DFT results

- Ta2VAlN2 in P4/nmm: OFR2 density of electronic states g(E) within roughly 0.4 eV on either side of the Fermi level 0.405 states/eV per atom
- Hf₂Nb₂In intermetallic in I4/mmm, #139: rev-vdW-DF2 density of electronic states g(E) within roughly 0.4 eV on either side of the Fermi level 0.866 states/eV per atom
- NbMo₂In₉ intermetallic in Fmmm, #69: PBEsol density of electronic states g(E) within roughly 0.4 eV on either side of the Fermi level 0.447 states/eV per atom, spin polarization near the Fermi level 17.21 %, VRH shear modulus G 48.16 GPa, Young's modulus (Voigt–Reuss–Hill average) 125.7 GPa, highest zone-center phonon frequency of the computed cell 191.9 cm⁻¹, largest atomic spin magnetic moment 0.753 μ_B
- Mg₃Hf₃Ni₅Pd intermetallic in Cmm2, #35: PBEsol density of electronic states g(E) within roughly 0.4 eV on either side of the Fermi level 0.613 states/eV per atom, VRH shear modulus G 47.04 GPa, Young's modulus (Voigt–Reuss–Hill average) 122.8 GPa, highest zone-center phonon frequency of the computed cell 283.2 cm⁻¹, enthalpy of mixing ΔH_mix from the P4/mmm end members MgHfPd₂ and MgHfNi₂ 2.842 meV atom⁻¹, isotropic Poisson ratio (VRH) 0.305